First-principles data

1. Ir₂₁B₆Sn₂ (Fm-3m, cubic): r²SCAN ρ 18.97 g/cc, ⟨dNN⟩ 2.321 angstrom, a-axis length 11.50 angstrom, mean distance between the Ir site and its first-shell neighbors 2.370 angstrom